BeZn5Se4Br4 (P222) / a calculation of effective masses (r2SCAN on HSE06's structure, without spin-orbit coupling) / distance from the electrons' edge to the other spin's 0.00 eV / electrons' distance to the next band at their edge 0.94 eV / holes' least distance to the next band, among the states near their edge 0.00 eV / hole mass in the lightest direction 0.62 mₑ / distance from the holes' edge to the other spin's 0.00 eV / holes' distance to the next band at their edge 0.03 eV
Li2GaGeO3N (P21) / a calculation of effective masses (r2SCAN on HSE06's structure, without spin-orbit coupling) / distance from the electrons' edge to the other spin's 0.00 eV / electrons' distance to the next band at their edge 2.91 eV / holes' least distance to the next band, among the states near their edge 0.18 eV / hole mass in the lightest direction 3.47 mₑ / distance from the holes' edge to the other spin's 0.00 eV / holes' distance to the next band at their edge 0.32 eV
Mg2Bi4NaO4F9 (Cc) / a calculation of effective masses (r2SCAN on HSE06's structure, without spin-orbit coupling) / distance from the electrons' edge to the other spin's 0.00 eV / electrons' distance to the next band at their edge 0.19 eV / holes' least distance to the next band, among the states near their edge 0.17 eV / hole mass in the lightest direction 5.70 mₑ / distance from the holes' edge to the other spin's 0.00 eV / holes' distance to the next band at their edge 0.18 eV
SnZr3O8 (Pmmm) / a calculation of effective masses (r2SCAN on HSE06's structure, without spin-orbit coupling) / distance from the electrons' edge to the other spin's 0.00 eV / electrons' distance to the next band at their edge 1.15 eV / holes' least distance to the next band, among the states near their edge 0.51 eV / hole mass in the lightest direction 1.78 mₑ / hole mass in the heaviest direction 2.05 mₑ / distance from the holes' edge to the other spin's 0.00 eV
BiAsO3 (P2_1/m) / a calculation of effective masses (r2SCAN on HSE06's structure, without spin-orbit coupling) / distance from the electrons' edge to the other spin's 0.00 eV / electrons' distance to the next band at their edge 1.07 eV / holes' least distance to the next band, among the states near their edge 0.00 eV / hole mass in the lightest direction 0.68 mₑ / hole mass in the heaviest direction 9.19 mₑ / distance from the holes' edge to the other spin's 0.00 eV
Ta2HfTeO10 (I-4m2) / a calculation of effective masses (r2SCAN on HSE06's structure, without spin-orbit coupling) / distance from the electrons' edge to the other spin's 0.00 eV / electrons' distance to the next band at their edge 1.91 eV / holes' least distance to the next band, among the states near their edge 0.38 eV / hole mass in the lightest direction 0.86 mₑ / distance from the holes' edge to the other spin's 0.00 eV / holes' distance to the next band at their edge 0.47 eV
rutile-type CaBr2 / a calculation of effective masses (r2SCAN on HSE06's structure, without spin-orbit coupling) / distance from the electrons' edge to the other spin's 0.00 eV / electrons' distance to the next band at their edge 0.20 eV / holes' least distance to the next band, among the states near their edge 0.23 eV / hole mass in the lightest direction 1.72 mₑ / hole mass in the heaviest direction 2.28 mₑ / distance from the holes' edge to the other spin's 0.00 eV
Ba3GeO4 (Pmn21) / a calculation of effective masses (r2SCAN on HSE06's structure, without spin-orbit coupling) / distance from the electrons' edge to the other spin's 0.00 eV / electrons' distance to the next band at their edge 0.00 eV / holes' least distance to the next band, among the states near their edge 0.00 eV / hole mass in the lightest direction 0.62 mₑ / hole mass in the heaviest direction 1.64 mₑ / distance from the holes' edge to the other spin's 0.00 eV
InLi2PO2N2 (Pmn2_1) / a calculation of effective masses (r2SCAN on HSE06's structure, without spin-orbit coupling) / distance from the electrons' edge to the other spin's 0.00 eV / electrons' distance to the next band at their edge 1.62 eV / holes' least distance to the next band, among the states near their edge 0.00 eV / hole mass in the lightest direction 0.92 mₑ / hole mass in the heaviest direction 3.36 mₑ / distance from the holes' edge to the other spin's 0.00 eV
Zr3GeO8 (I-42m) / a calculation of effective masses (r2SCAN on HSE06's structure, without spin-orbit coupling) / distance from the electrons' edge to the other spin's 0.00 eV / electrons' distance to the next band at their edge 0.16 eV / holes' least distance to the next band, among the states near their edge 0.00 eV / hole mass in the lightest direction 2.30 mₑ / hole mass in the heaviest direction 2.83 mₑ / distance from the holes' edge to the other spin's 0.00 eV
Zn3Se2Cl2 (P-4m2) / a calculation of effective masses (r2SCAN on HSE06's structure, without spin-orbit coupling) / distance from the electrons' edge to the other spin's 0.00 eV / electrons' distance to the next band at their edge 1.58 eV / holes' least distance to the next band, among the states near their edge 0.00 eV / hole mass in the lightest direction 0.58 mₑ / distance from the holes' edge to the other spin's 0.00 eV / holes' distance to the next band at their edge 0.00 eV
SiAs2O7 (P63/m) / a calculation of effective masses (r2SCAN on HSE06's structure, without spin-orbit coupling) / distance from the electrons' edge to the other spin's 0.00 eV / electrons' distance to the next band at their edge 1.17 eV / holes' least distance to the next band, among the states near their edge 0.00 eV / hole mass in the lightest direction 3.16 mₑ / hole mass in the heaviest direction 5.02 mₑ / distance from the holes' edge to the other spin's 0.00 eV